Simulation summary

monoclinic Ba₂Ti₃Se₈ [C2/m], (110) surface, 13.2 Å thin film | DFT (r2SCAN) | ionisation energy 4.71 eV
CoNi3Cu2Al6 [Amm2], neutral Cu vacancy (14-fold site), 24-atom cell, from the pure elements | DFT (LDA) (remark: doubtful: it includes the strain energy of another functional's geometry) | E_form 0.63 eV
trigonal MgCuAs [P3m1], point defect Vac_Cu⁰ (10-fold site), 54 atoms per supercell | DFT (LDA) (remark: doubtful: the average over energy may be far from the value at the Fermi level itself, and can even change the other way) | mean density of states in a window of roughly ±0.4 eV centred on EF 0.093 states/eV per atom
rhombohedral CaLa₂ZrO₆ [R3̄] | MACE-MPA-0 (machine-learned potential) | formation energy from the elements -3.48 eV/atom
monoclinic W₇MoN₈ [P2] | DFT (r2SCAN) | mean density of states in a window of roughly ±0.4 eV centred on EF 0.498 states/eV per atom
NbRu5NiAl5 [I-4m2], neutral Ru vacancy (next to 6 Al, 2 Nb and 6 Ru), 24-atom cell | vdW-DF-cx | mean density of states in a window of roughly ±0.4 eV centred on EF 0.392 states/eV per atom
orthorhombic MoIrAl [Imma], (100) surface, 13.7 Å thin film | hybrid DFT (HSE06) (remark: doubtful: it includes the strain energy of another functional's geometry) | surface energy 1.93 J/m^2
MgPSe₃, point defect Bi_Se in a sheet, 1/24 substitution | DFT-PBEsol (remark: doubtful) | E_vac − E_CBM 4.90 eV
RuCo2AlC [P4/mmm] | hybrid DFT (HSE06) | mean density of states in a window of roughly ±0.4 eV centred on EF 0.231 states/eV per atom | spin polarization P close to the Fermi level 27.15 % | largest on-site spin moment 1.457 μ_B
YRh6Si4 [P-6m2] | hybrid DFT (HSE06) | mean density of states in a window of roughly ±0.4 eV centred on EF 0.272 states/eV per atom
Zr2Ir3In2 [R-3m], neutral Ir vacancy (11-fold site), 28-atom cell, from the pure elements | hybrid DFT (HSE06) (remark: doubtful: it includes the strain energy of another functional's geometry) | E_form 2.42 eV
rock-salt gallium telluride [Fm3̄m], (110) surface, 8.2 Å thin film | TASK (remark: doubtful) | E_vac − EF 4.54 eV
orthorhombic CaMg₂MnSe₄ [Fmmm], point defect As_Se (next to 1 Ca, 4 Mg and 1 Mn), 1/16 substitution | DFT (LDA) (remark: doubtful: it includes the strain energy of another functional's geometry) | substitutional energy 1.88 eV
Zr3IrGa5 [P-62m], (10-10) surface, 23.0 Å film | hybrid DFT (HSE06) | mean density of states in a window of roughly ±0.2 eV centred on EF 0.272 states/eV per atom
triclinic LiBaBiI₅Cl [P1] | DFT-PBEsol | polycrystalline transverse sound velocity 1.074 km/s | ΘD (elastic) 105.7 K
RbLiH2Cl4 [I222] | AM05 | cell volume per atom 24.3 Å³/atom